[DFT-r2SCAN] orthorhombic Sr3Ba3Ge4 in Amm2, No. 38: shortest Ge–Ge bond length = 2.51 angstrom, Sr–Ge nearest-neighbor distance = 3.32 angstrom, Ba–Ge nearest-neighbor distance = 3.45 angstrom
[DFT-r2SCAN] tetragonal AlPt4Mg3 in P4/mmm, No. 123 (remark: metallic, and in good metals electrons carry most of the heat): B/G = 2.31, speed of longitudinal sound waves = 4.41 km/s, shear sound velocity = 2.31 km/s, mean sound velocity vm = 2.58 km/s, Debye temperature = 310 K, κL,min = 0.82 W/m-K
[DFT-HSE06] triclinic RbBr6Cl in P1, No. 1: calculated band gap = 3.03 eV
[DFT-r2SCAN] YAgMo2O8 in I-4m2: energy offset between the first and second valence bands = 0.77 eV
[r2SCAN shifted to the HSE06 gap] triclinic TiLi3KO4 in P-1, No. 2: direct absorption onset at α = 1 μm⁻¹ = 6.58 eV, calculated excess of the optical onset over the energy gap = 0.12 eV, direct absorption onset at α = 10 μm⁻¹ = 6.70 eV, absorption coefficient at 589 nm from direct transitions = 0.00 per μm, η_max of an ideal 0.5 μm thick solar cell (direct transitions only) = 0.0 %
[DFT-r2SCAN] trigonal Zr4CSb2As in P-3m1, No. 164: Fermi-level DOS including spin-orbit effects = 0.49 per eV per atom
[DFT-r2SCAN] tetragonal CuIrSc2 in P4/mmm, No. 123: Fermi-level DOS including spin-orbit effects = 0.55 per eV per atom, cohesive energy with SOC = 5.29 eV atom⁻¹
[DFT-r2SCAN] orthorhombic NiNbAs2 in Pnma, No. 62: C11 = 237 GPa, C12 = 123 GPa, C13 = 110 GPa, C22 = 300 GPa, C23 = 107 GPa, C33 = 226 GPa
[DFT-r2SCAN] Ce2NiIr in P21/m: magnetic moment at the Ni site = -0.08 μ_B, magnetic moment at the Ir site = -0.06 μ_B
[r2SCAN+U+rVV10] RbKFe2Cl8 in C2/m: electron effective mass for density of states calculations = 17 m_e, electron effective density of states (Nc) at room temperature = 1.8e+21 cm^-3, energy of the next same-spin conduction band above the lowest conduction band = 0.00 eV, hole eff. mass = 3.8 m_e, density-of-states mass md* for holes = 4.5 m_e, VB effective density of states at room temperature = 2.4e+20 cm^-3
[r2SCAN+rVV10] Rb2Pm2HfSe6 in C2/m: hole effective mass along b = 0.44 m_e, effective hole mass parallel to a = 0.55 m_e, effective hole mass along the ab-plane normal = 11 m_e
[r2SCAN+rVV10] monoclinic YNdRb2S4 in P2/m, No. 10: electron effective mass along the b axis = 0.50 m_e, electron effective mass along a direction 6° from [100] = 0.56 m_e, electron m* at 6° relative to the a–b plane normal = 0.73 m_e
[DFT-r2SCAN] monoclinic Ba2P6O17 in P2_1, No. 4: energy offset between the first and second valence bands = 0.00 eV
[DFT-r2SCAN] LiSH in Pmc21: average Bader charge of Li = 0.89 e, average Bader charge of H = -0.04 e, average Bader charge of S = -0.85 e
[r2SCAN+rVV10] C7H8N2O3S in P-1: E above hull = 201 meV atom⁻¹, energy of cohesion = 4.81 eV atom⁻¹, theoretical density = 1.68 g/cm^3
[DFT-r2SCAN] hexagonal PbCuHo in P6_3/mmc, No. 194: interband part of Im ε(ω) at a photon energy of 3 eV = 13, interband part of Im ε(ω) at a photon energy of 5 eV = 9.4
[DFT-r2SCAN] CaNiGe2 in Immm: position of the reflectivity dip = 460 nm, reflectance at the dip minimum = 42 %
[DFT-r2SCAN] BaRh2Ga9 in P6/mmm: real part of the relative permittivity at 633 nm = -8.1, absorptive part ε2 of the complex permittivity for 633 nm light = 41
[r2SCAN+U] rhombohedral Ce3NaRb4O8 in R-3m, No. 166: bare plasma frequency ωpl = 0.24 eV, root mean square (RMS) electron velocity on the Fermi surface = 0.23 ×10⁵ m/s, electrical resistivity times electron MFP = 207 ×10⁻¹⁶ Ω m², ωp,min = 0.08 eV, largest intraband plasma frequency = 0.29 eV, figure of merit ρλ along the optimal transport axis = 145 ×10⁻¹⁶ Ω m²
[r2SCAN+rVV10] orthorhombic C14H14MnN4O4 in Iba2, No. 45: average Bader charge of Mn = 1.54 e, average Bader charge of C = 0.24 e, average Bader charge of O = -1.04 e, average Bader charge of N = -1.00 e, average Bader charge of H = 0.23 e
[DFT-r2SCAN] LaRhPd2Ga4 in R-3m (remark: metallic, and in good metals electrons carry most of the heat): B/G = 2.47, speed of longitudinal sound waves = 4.46 km/s, shear sound velocity = 2.28 km/s, mean sound velocity vm = 2.56 km/s, Debye temperature = 291 K, κL,min = 0.74 W/m-K
[DFT-r2SCAN] hexagonal Ni4EuB in P6/mmm, No. 191: ΔEf = -0.29 eV atom⁻¹
[r2SCAN shifted to the HSE06 gap] orthorhombic PbNaCsO3 in Cmcm, No. 63: a-axis refractive index at 589 nm = 1.98, refractive index along the b axis at 589 nm = 2.00, RI at 589 nm (along c) = 2.06
[DFT-r2SCAN] rhombohedral Zn2CaTeO6 in R3, No. 146: average volume per atom = 11.8 A^3/atom
[DFT-r2SCAN] Zr8Te2S in C2/m: interband part of Im ε(ω) at a photon energy of 3 eV = 15, interband part of Im ε(ω) at a photon energy of 5 eV = 8.7
[DFT-r2SCAN] CaInGa in P-6m2: In 5s orbital occupancy per atom = 1.2, indium 5s band centre (filled states only, Fermi level at zero) = -6.33 eV, In 5p orbital occupancy per atom = 2.5, indium 5p band centre (filled states only, Fermi level at zero) = -2.85 eV, Ga 4s orbital occupancy per atom = 1.2, gallium 4s band centre (filled states only, Fermi level at zero) = -6.88 eV
[DFT-r2SCAN] monoclinic YSeO3F in P2_1/c, No. 14: me* at 6° from the (100) plane normal = 1.0 m_e, electron effective mass along the b axis = 1.8 m_e, electron effective mass me* at 6° from c = 4.0 m_e
[DFT-r2SCAN] tetragonal AlLi2BS4 in I-4, No. 82: in-plane electron effective mass m*ab = 0.47 m_e, electron effective mass along the c axis = 0.40 m_e
[DFT-r2SCAN] Mn5Ir in Cmmm: ρλ product along the least favorable axis = 39.6 ×10⁻¹⁶ Ω m², spin polarization of the current = 0.0 %
[DFT-r2SCAN] Ba2(PO4)Br in P21/c: Br 4p orbital occupancy per atom = 5.8, DOS-weighted average of E − E_VBM over occupied Br 4p states = -0.87 eV
[DFT-r2SCAN] rhombohedral Rb2PaB2O6 in R-3m, No. 166: size of the spin moment per protactinium atom with spin-orbit interaction included = 0.74 μ_B
[DFT-r2SCAN] monoclinic Ba3P2O8 in P2_1/c, No. 14: Vzz(P) = -0.38 ×10²¹ V/m², (Vxx − Vyy)/Vzz at the P site = 0.69